DFT results

- hexagonal AlAuS2(21-30) surface (No. 194): r2SCAN+rVV10 surface energy σ 0.67 J m⁻²
- V8NH2 (C2/m): r²SCAN bulk modulus B0 211 GPa
- wurtzite-derived Zn2SbN3: HSE06+D3 average volume per atom 12.6 Å^3/atom
- tetragonal Cu4Ge (No. 87): OFR2 average volume per atom 12.0 Å^3/atom
- tetragonal In2MgGeN4 (No. 121): HSE06+D3 calculated electronic band gap 2.12 eV
- monoclinic Cu2GeS3 (No. 9): r²SCAN average volume per atom 18.3 Å^3/atom
- rhombohedral Sn2PdRb6 (No. 166): r²SCAN average volume per atom 44.6 Å^3/atom
- Pd6Ag5Sb (Immm), (123) surface: RPBE RPBE adsorption energy of O 1.82 eV
- monoclinic Fe8CuLi16B7O32 (No. 5): HSE (remark: the magnetic order is undecided) magnetic moment 0.12 μB per atom
- KAu (Pm-3m): r²SCAN bulk modulus B0 18 GPa
- α-HgS, K at an interstitial site (K_i): r2SCAN+rVV10, against HSE06's band edges donor ionisation energy (EC − ED) 0.31 eV, acceptor ionization energy ΔEA from the valence band edge 1.92 eV
- monoclinic Ga3Co6Fe(10-2) surface (No. 11), slab: large: RPBE RPBE adsorption energy of N -0.64 eV, RPBE adsorption energy of O -0.01 eV, RPBE adsorption energy difference E_ads(N) − E_ads(O) -0.63 eV